## MgZr₃ [Pmmn]
HSE06 hybrid DFT results
DOS within ~0.2 eV of E_F: 0.665 states/eV per atom

## Pd3Au4Cu [C2/m], neutral Au vacancy (next to 4 Au, 3 Cu and 5 Pd), 32-atom cell, from the pure elements
vdW-DF-cx results
remark: doubtful: it includes the strain energy of another functional's geometry
defect formation energy: 1.92 eV

## MAX-phase CGaV₂, sulfur substituting for carbon, substituted fraction x = 1/8
DFT (PBEsol) results
DOS within ~0.4 eV of E_F: 0.611 states/eV per atom

## IrNb [Pmma], titanium substituting for niobium (site 2 of 2), substituted fraction x = 1/12
vdW-DF-cx results
remark: doubtful: it includes the strain energy of another functional's geometry
ΔE_sub: -0.39 eV

## HfMgO₆Y₂ [P2₁/c], neutral vacancy on the magnesium sublattice, supercell size: 40 atoms
DFT (PBEsol) results
total spin magnetic moment of the cell: 1.967 μ_B
maximum local spin moment: 0.237 μ_B

## KNaLiNiO2 [I-4m2]
HISS results
remark: doubtful
calculated VBM–CBM gap: 3.86 eV

## Au₃Ba₂Cu [Fmmm], neutral hydrogen in an interstitial position, vs. pure elements, 36 atoms/cell
r2SCAN+SOC results
remark: doubtful: it includes the strain energy of another functional's geometry
defect formation energy: -0.08 eV

## CoGe₄Pd [R3̄m], iridium substituting for cobalt, substituted fraction x = 1/4
DFT (PBEsol) results
DOS within ~0.4 eV of E_F: 0.375 states/eV per atom

## FeNi₂Rh [P4/mmm], neutral antisite nickel on the iron sublattice, vs. pure elements, 32 atoms/cell
PET-OMat-S (machine-learned potential) results
defect formation energy: 0.49 eV

## AuInBi [C2/m]
HSEsol results
calculated VBM–CBM gap: 0.00 eV

## CsKC2N10O4 [P1]
r2SCAN meta-GGA results
alloy formation enthalpy from the Cc parent compounds KCN₅O₂ and CsCN₅O₂: 3.328 meV per atom

## Pt₅Zn₃ [Cmmm]
r2SCAN meta-GGA results
DOS within ~0.4 eV of E_F: 0.477 states/eV per atom

## ordered Cd₀.₈Zn₀.₂S₀.₂Te₀.₈ [Imm2]
r2SCAN meta-GGA results
remark: doubtful: it includes the strain energy of another functional's geometry
heat of formation: -0.58 eV atom⁻¹

## VPd [Pnma], (110) surface, 3.9 Å film
HSE06 hybrid DFT results
calculated VBM–CBM gap: 0.00 eV

## AuPd₅Sr₈ [I4̄]
rev-vdW-DF2 results
DOS within ~0.4 eV of E_F: 0.472 states/eV per atom

## AgCu2PS4 [I-42m], Mn substituting for Cu, 1 in 8
vdW-DF-cx results
total spin magnetic moment of the cell: 4 μ_B
maximum local spin moment: 3.615 μ_B

## ordered Rb₂Cd₀.₅Zn₀.₅Sn [C2/m]
HSE06 hybrid DFT results
calculated largest E_g near the Fermi energy: 0.634 eV
calculated energy gap between occupied and unoccupied states: 0.634 eV

## Mo₃Te₈V [Pmm2], neutral interstitial vanadium, supercell size: 24 atoms
r2SCAN+rVV10 results
DOS within ~0.4 eV of E_F: 0.215 states/eV per atom
near-E_F spin polarization: -20.52 %
total spin magnetic moment of the cell: 0.996 μ_B
maximum local spin moment: 0.785 μ_B

## ordered Hf₀.₇₅Ti₀.₂₅Se₂ [P2/m], two-dimensional structure, N = 2 layers
HSEsol results
remark: doubtful: this k-mesh is coarse for a metal
ionization potential (IP): 5.89 eV

## CsMnBiCl6 [P312], (11-20) surface, 6.8 Å film
r2SCAN+rVV10 results
remark: doubtful: it includes the strain energy of another functional's geometry
specific surface energy: 0.17 J/m2

## YCu2Zn3 [P6/mmm], Cd substituting for Cu, 1 in 12
DFT (PBEsol) results
ΔE_sub: 0.50 eV

## Al₃Ga₂O₈ [C2/m]
MACE-MPA-0 (machine-learned potential) results
lowest Γ-point phonon frequency excluding acoustic modes (imaginary reported as negative): 147.9 1/cm

## AuC₂K [P4/mmm], (110) surface plane, t_film = 14.9 Å
optB88-vdW results
remark: doubtful: it includes the strain energy of another functional's geometry
specific surface energy: 0.27 J/m2

## MgTlO6I [P312], (11-20) surface, 10.4 Å film
optPBE-vdW results
calculated VBM–CBM gap: 0.73 eV

## CrN₅Ti₂Zr₂ [I4/mmm], (110) surface plane, t_film = 4.4 Å
r2SCAN+rVV10 results
remark: doubtful
DOS within ~0.2 eV of E_F: 0.409 states/eV per atom

## AlGaIn₅P₇ [R3m], neutral antisite aluminum on the phosphorus sublattice (site 3 of 7), supercell size: 42 atoms
AK13 results
maximum local spin moment: 0.200 μ_B

## Zr2InC [R-3m], Ag substituting for In, 1 in 7
r2SCAN meta-GGA results
ΔE_sub: 1.11 eV

## AsBaBiCaCd [Cmc2₁]
PET-OMAD-S (machine-learned potential) results
modulus of rigidity (Hill average): 21.50 GPa
VRH Young's modulus: 54.11 GPa
VRH Poisson's ratio: 0.258
polycrystalline longitudinal sound velocity: 3.254 km s⁻¹
polycrystalline shear wave velocity: 1.857 km s⁻¹
θ_D from elastic constants: 196.5 K

## ordered In₀.₇₅Al₀.₂₅As [P3m1]
r2SCAN meta-GGA results
lattice constant a: 4.231 angstrom
lattice constant c: 13.94 angstrom

## Mo₃Ta₅ [P4/mmm], (110) surface plane, t_film = 6.8 Å
HSE06 hybrid DFT results
DOS within ~0.2 eV of E_F: 0.702 states/eV per atom

## alpha-BaCu₂S₂, neutral vacancy on the sulfur sublattice (site 2 of 2), vs. pure elements, 40 atoms/cell
BEEF-vdW results
remark: doubtful: it includes the strain energy of another functional's geometry
defect formation energy: 2.77 eV

## ordered In₀.₅Ga₀.₅P₀.₅As₀.₅ [P222₁]
HSE06 hybrid DFT results
average volume per atom: 24.0 Å3/atom